Q: What does SevenNet-l3i5 (machine-learned potential) give for the Li<sub>Ni</sub> defect (next to 4 Fe, 6 Ni and 2 Pd) in Fe<sub>2</sub>Pt<sub>2</sub>PdNi<sub>3</sub> (P4mm) (1 out of 12) (remark: doubtful: it relaxed to a cell whose proportions differ from the given one's by over 8%)?
A: The substitution energy is -0.28 eV.

Task: estimate the HISS result for the Va<sub>O</sub> (q = 0) defect (6-fold site) in a sheet of H<sub>2</sub>Cd<sub>2</sub>O<sub>3</sub> (28-site supercell).
Answer: ionization potential (IP) 2.27 eV

Task: estimate the DFT (r2SCAN) result for ordered RbAl<sub>0.25</sub>In<sub>0.75</sub>BiH (P3m1).
Answer: conduction-band effective mass 0.03 m0

Q: What does PET-OMAD-S (machine-learned potential) give for the Sc<sub>Al</sub> defect (site 2 of 2) in D022 niobium trialuminide (1 out of 27)?
A: The substitution energy is 0.92 eV.

Q: What does PET-OMat-S (machine-learned potential) give for CoPt<sub>6</sub>Ni<sub>5</sub> (Cmmm)?
A: The atomic volume is 13.3 A^3/atom.

Q: What does DFT-LDA give for the (0001) facet of RhPd<sub>3</sub>As<sub>8</sub> (R-3) (3.5 Å thick)?
A: The DOS within ~0.2 eV of E<sub>F</sub> is 0.437 states/eV per atom.

Task: estimate the DFT (PBEsol) result for the Cd<sub>Au</sub> defect (site 1 of 3) in Sr<sub>2</sub>MgAu<sub>4</sub>In<sub>3</sub> (C222) (1 out of 12).
Answer: DOS within ~0.4 eV of E<sub>F</sub> 0.480 states/eV per atom

Task: estimate the DFT (PBEsol) result for a slab cut parallel to the (110) plane of MgTiZn<sub>2</sub> (~9 Å thick, outermost Mg replaced by Ag).
Answer: average nearest-neighbor distance 2.683 Å, geometric thickness (center to center of the outermost atoms) 6.936 Å and substituent–host nearest-neighbor distance in the film 2.687 Å

Q: What does DFT (PBEsol) give for the (10-10) surface of Zr3CuAl3Si2 (P-62m) (11.6 Å film)?
A: The work function φ is 3.59 eV.

Task: estimate the WC result for a slab cut parallel to the (110) plane of magnesium dicarbide (~14 Å thick, outermost C replaced by Si).
Answer: calculated smallest valence-to-conduction band gap at the same k-point 2.009 eV

Q: What does DFT (r2SCAN) give for the O<sub>i</sub> (q = 0) defect in vanadium digermanide (I4/mmm) (27-site supercell)?
A: The DOS within ~0.4 eV of E<sub>F</sub> is 0.449 states/eV per atom.

Q: What does revM06 give for S substituting for Te in BeCd3Te4 (P-43m) (1 in 16)?
A: The calculated widest DOS gap near the Fermi level E<sub>F</sub> is 3.410 eV and the calculated energy of the lowest unoccupied state relative to the highest occupied state is 3.410 eV.